Calculated properties

orthorhombic FeNi2Pt3 [Cmmm] by r²SCAN → net magnetic moment μ 1.06 μB/atom
chalcopyrite As2CdSi by HSE06+D3 → net magnetic moment μ 0.00 μB/atom
tetragonal In8PbSe20Zn6 [I-4] by r²SCAN → net magnetic moment μ 0.00 μB/atom
clausthalite (PbSe) by r²SCAN+rVV10 → net magnetic moment μ 0.00 μB/atom
tetragonal Hf31O64Ru [P-42m] by r²SCAN → net magnetic moment μ 0.00 μB/atom
monoclinic Ca8H16O15Te [Cm] by r²SCAN+rVV10 → net magnetic moment μ 0.00 μB/atom
cubic Ga3La4 [I-43d] by r²SCAN → net magnetic moment μ 0.00 μB/atom
orthorhombic C5HfScW3 [Pmm2] by r²SCAN → net magnetic moment μ 0.00 μB/atom
monoclinic CsHHf20Te8 [Pm] by r²SCAN+rVV10 → net magnetic moment μ 0.00 μB/atom
tetragonal Se10SrY11Zn2 [P4/nmm] by r²SCAN → net magnetic moment μ 0.00 μB/atom
tetragonal AgCuSe4SiSr [I-4] by HSE06+D3 → net magnetic moment μ 0.00 μB/atom
rhombohedral Fe6Ta6W [R-3m] by r²SCAN → net magnetic moment μ 0.00 μB/atom
Ga3Te2S [Cm] by optB86b-vdW → net magnetic moment μ 0.00 μB/atom
tetragonal HgMoTi2 [P4/mmm] by r²SCAN+rVV10 → net magnetic moment μ 0.00 μB/atom
orthorhombic Bi2Na [Immm] by PBEsol → net magnetic moment μ 0.00 μB/atom
orthorhombic CoCu4Ni15 [Cmme] by r²SCAN → net magnetic moment μ 0.62 μB/atom
monoclinic C4Cl3Hf6Pt [C2/m] by r²SCAN → net magnetic moment μ 0.00 μB/atom
orthorhombic As4S3 [Pnma] by HSE06+D3 → net magnetic moment μ 0.00 μB/atom
eta-CMo3Ni3 by r²SCAN (remark: the magnetic order is undecided) → net magnetic moment μ 0.10 μB/atom
monoclinic AlPt5Zr [C2/m] by PBEsol → net magnetic moment μ 0.00 μB/atom
orthorhombic Ca3O4Sr [Cmmm] by r²SCAN → net magnetic moment μ 0.00 μB/atom
hexagonal Ba5O13P3 [P6_3/m] by r²SCAN → net magnetic moment μ 0.00 μB/atom
rhombohedral Ca2O5SiSr [R3m] by r²SCAN → net magnetic moment μ 0.00 μB/atom
triclinic C10InN20Zn9 [P1] by SCAN → net magnetic moment μ 0.00 μB/atom
rhombohedral CsPaS4Sc2 [R-3m] by PBEsol → net magnetic moment μ 0.00 μB/atom
Sr2CrWO6 [C2/m] by HSE06 (remark: the magnetic order is undecided) → net magnetic moment μ 0.20 μB/atom
PrNi4B [P6/mmm] by r²SCAN (remark: 4f moments left out) → net magnetic moment μ 0.00 μB/atom [experiment: saturation moment per atom = 0.3 μB]
trigonal Hf7N6Pt2 [P-3m1] by r²SCAN → net magnetic moment μ 0.00 μB/atom
cubic Cs4Se4Sn [P-43m] by r²SCAN → net magnetic moment μ 0.00 μB/atom
TlBr [Cmcm] by r²SCAN+rVV10 → net magnetic moment μ 0.00 μB/atom
monoclinic CaO3S [P2_1/c] by r²SCAN → net magnetic moment μ 0.00 μB/atom
triclinic Bi7O48PdPtSc7Sr16 [P1] by r²SCANh → net magnetic moment μ 0.00 μB/atom